First-principles data

1. Zr2S3Se in C2/m, sheet, 1 layer: HSE06+D3 calculated smallest direct gap 1.720 eV
2. CaMgPt2Al in I-4m2, tetragonal: DFT-PBEsol (remark: without LO-TO splitting) highest zone-center phonon frequency 339 cm-1
3. SrY3Zn4 in P4/mmm, neutral Sr vacancy, 32-atom cell: DFT (r2SCAN) density of states within about 0.4 eV of the Fermi level 0.717 states/eV per atom
4. SnGe4Si7 in Cm, In substituting for Ge (site 3 of 4), 1 in 12: PET-OMat-S (machine-learned potential) substitution energy 1.0 eV
5. SrMgIrGe2 in I-4m2, tetragonal, Si_{Ge}, 1 out of 10: vdW-DF2 (remark: doubtful: it includes the strain energy of another functional's geometry) substitution energy -0.1 eV
6. Ca2AuO2Br (11-20) in R-3m, rhombohedral, 9.4 Å thick: DFT-PBEsol surface energy 0.7 J/m2
7. Cr2Rh3Pt4 in C2/m, (001) surface, 15.3 Å film: DFT (r2SCAN) (remark: not the ground state; doubtful) mean distance to the nearest neighbour 2.660 Å, distance between the film's outermost nuclei 14.38 Å, shortest distance between two atoms 2.604 Å
8. ScGa3Al2N6 in P-4m2, tetragonal, Zn_{Ga} (site 1 of 2), 1 out of 12: r2SCAN+rVV10 (remark: doubtful) net spin moment of the cell 0.333 μB, largest spin moment on one atom 0.103 μB
9. KPdH in Cmcm, orthorhombic: vdW-DF2 (remark: doubtful) hole mass (harmonic mean over directions) 1.415 m_e
10. Rb4KH5 in R-3m, rhombohedral, Ba_{Rb} (site 2 of 2), 1 out of 12: AM05 (remark: doubtful) net spin moment of the cell 0.967 μB
11. Ca3AgGa3Sn2 (10-10) in P-62m, hexagonal, 12.5 Å thick: DFT (r2SCAN) (remark: doubtful) density of states within about 0.2 eV of the Fermi level 0.374 states/eV per atom
12. Pt6Ni5Zn (001) in Immm, orthorhombic, 17.2 Å thick: DFT-PBEsol work function 5.4 eV
13. Nb4InC2P in P-6m2, hexagonal, As_{P}, 1 out of 4: SOGGA substitution energy 0.8 eV
14. VCrMnGe in F-43m, cubic, neutral Cr_{V}, 32 atoms per supercell: DFT-PBEsol (remark: doubtful) density of states within about 0.4 eV of the Fermi level 0.761 states/eV per atom, spin polarisation near the Fermi level -53.74 %, net spin moment of the cell 14.31 μB, largest spin moment on one atom 1.295 μB
15. P in P-3m1, sheet, 2 layers: HSEsol calculated band gap 1.8 eV; vs expt.: P (black phosphorus, orthorhombic): optical gap 1.73 eV (monolayer, direct, approximate)
16. Ni2AuCu (110) in P4mm, tetragonal, 5.7 Å thick: EAM (force field) surface energy 1.4 J/m2
17. ScPtPdIn in F-43m, cubic: DFT-PBEsol lowest optical phonon at the zone centre (negative if imaginary) 84.42 cm⁻¹
18. MgRhCuSn (110) in F-43m, cubic, 4.4 Å thick: DFT-PBEsol calculated band gap 0.0 eV
19. Ni2AuIn (100) in I-4m2, tetragonal, 7.6 Å thick: DFT (r2SCAN) density of states within about 0.2 eV of the Fermi level 0.812 states/eV per atom
20. Y6RuIn2 in P31m, trigonal, Sn_{In}, 1 out of 6: MACE-MPA-0 (machine-learned potential) substitution energy -0.7 eV
21. Ti3Cu2 in I4/mmm, (101) surface, 12.0 Å film: hybrid DFT (HSE06) work function 3.6 eV
22. MoPO4 in Cmcm, orthorhombic, vanadium at the Mo position, 1 out of 8: hybrid DFT (HSE06) (remark: not the ground state; doubtful) calculated widest gap near the Fermi level 1.887 eV
23. Heusler TiCo2Si (110), 8.0 Å thick: DFT (LDA) work function 4.6 eV
24. TiCuSn4 in P4/mcc, tetragonal, Zr_{Ti}, 1 out of 4: hybrid DFT (HSE06) (remark: doubtful: it includes the strain energy of another functional's geometry) substitution energy 0.0 eV
25. FeCoPd2P2 in P-4m2, tetragonal: BLYP calculated band gap 0.0 eV
26. Re2SSe3 in P-1, triclinic, atomically thin sheet, number of layers: 1: r2SCAN+D3(BJ)-ATM+SOC (remark: doubtful: it includes the strain energy of another functional's geometry) formation energy -0.5 eV/atom
27. RbNaPb2As2 (11-20) in P3m1, trigonal, 8.5 Å thick: hybrid DFT (HSE06) electron affinity 2.8 eV
28. NiAl2O4 spinel, Sn_{Al}, 1 out of 16: optB88-vdW (remark: doubtful: the run may have ended in a false, metastable or unconverged electronic or spin state) density of states within about 0.4 eV of the Fermi level 0.502 states/eV per atom, spin polarisation near the Fermi level -39.33 %, net spin moment of the cell 11.35 μB, largest spin moment on one atom 1.521 μB
29. La3Pd, (100)-cut slab, thickness ≈ 7 Å, Y substituted for the outermost La: HSE12s work function 3.0 eV
30. In6Al2N5P3 in Cm, monoclinic, neutral V_{In} (site 6 of 6), 32 atoms per supercell: DFT (r2SCAN) density of states within about 0.4 eV of the Fermi level 0.340 states/eV per atom
31. Sr5Ag3 in Fmmm, orthorhombic: hybrid DFT (HSE06) density of states within about 0.4 eV of the Fermi level 0.603 states/eV per atom
32. wurtzite MgSe in P63mc, hexagonal, Na_{Mg}, 1 out of 18: DFT-PBEsol substitution energy 2.3 eV